Simulation summary

Within GFN1-xTB (tight binding), monoclinic ScGa3O6 (Cm) (+3% biaxial strain in the (001) plane, other dimensions held) is found to have an energy relative to the unstrained cell of 15.68 meV/atom and a mean in-plane stress, positive in tension of 7.316 GPa.

monoclinic Ga2In2AsSb3 (Pm) (-2% biaxial strain in the (100) plane) was studied in PET-OMat-S+D3(BJ) (machine-learned potential), where its energy relative to the unstrained cell equals 7.922 meV/atom and its mean in-plane stress, positive in tension equals -2.159 GPa.

Within PET-MAD-S 1.6 (machine-learned potential), cubic Y3SiN4Br (P-43m) (+3% shear strain between [110] and [001]) is found to have an energy relative to the unstrained cell of 2.367 meV/atom and a shear stress of 1.526 GPa.

CuAu-ordered GaP0.5As0.5 (-0.5% uniaxial strain along [001]) was studied in DFT (PBE), where its energy relative to the unstrained cell equals 0.143 meV/atom and its uniaxial stress, positive in tension equals -0.408 GPa.

Within CHGNet 0.3.0 (machine-learned potential), Ni2PdIn3 (Cmmm) (+2% biaxial strain in the (001) plane) is found to have an energy relative to the unstrained cell of 6.266 meV/atom and a mean in-plane stress, positive in tension of 2.562 GPa.

Within PET-OMat-S (machine-learned potential), trigonal TiCoNiSi6 (P3m1) (+2% uniaxial strain along [11-20]) is found to have an energy relative to the unstrained cell of 2.293 meV/atom and a uniaxial stress, positive in tension of 2.600 GPa.

ScTaB2 (Pmn21) (-0.75% uniaxial strain along [010]) was studied in PET-MAD-S 1.6 (machine-learned potential), where its energy relative to the unstrained cell equals 0.699 meV/atom and its uniaxial stress, positive in tension equals -2.530 GPa.

Within DFT (PBEsol), chalcopyrite copper gallium diselenide (+1% uniaxial strain along [110]) is found to have an energy relative to the unstrained cell of 0.562 meV/atom and a uniaxial stress, positive in tension of 0.838 GPa.

Within PET-OMat-S (machine-learned potential), CrTi2HfN4 (P2/m) (+1.6% biaxial strain in the (001) plane) is found to have an energy relative to the unstrained cell of 6.511 meV/atom and a mean in-plane stress, positive in tension of 6.502 GPa.

monoclinic Ta2W2Ge3Si5 (Pm) (+3.6% uniaxial strain along [001], other dimensions held) was studied in PET-OMAD-S (machine-learned potential), where its energy relative to the unstrained cell equals 20.54 meV/atom and its uniaxial stress, positive in tension equals 11.94 GPa.

orthorhombic tantala (Pbam) (+3.38% shear strain between [010] and [100]) was studied in DFT (PBEsol), where its energy relative to the unstrained cell equals 1.857 meV/atom and its shear stress equals 1.006 GPa.

Within rigid-ion Morse (force field), CoZnO2 (P3m1) (+2.4% biaxial strain in the (0001) plane) is found to have an energy relative to the unstrained cell of 5.868 meV/atom and a mean in-plane stress, positive in tension of 2.870 GPa.

trigonal ordered HgS0.5Se0.5 (P3m1) (+0.5% uniaxial strain along [0001]) was studied in Stillinger-Weber (force field), where its energy relative to the unstrained cell equals 0.143 meV/atom and its uniaxial stress, positive in tension equals 0.335 GPa.

La2PbHfO6 (R-3) (+3% biaxial strain in the (0001) plane) was studied in PET-MAD-S 1.6 (machine-learned potential), where its energy relative to the unstrained cell equals 23.49 meV/atom and its mean in-plane stress, positive in tension equals 7.577 GPa.

Within DFT (PBE), CdMg4S4Te (R3m) (-2% biaxial strain in the (0001) plane) is found to have an energy relative to the unstrained cell of 6.075 meV/atom and a mean in-plane stress, positive in tension of -1.887 GPa.

hexagonal KNi2In9 (P6/mmm) (+2% biaxial strain in the (11-20) plane) was studied in PET-OMat-S (machine-learned potential), where its energy relative to the unstrained cell equals 3.459 meV/atom and its mean in-plane stress, positive in tension equals 1.073 GPa.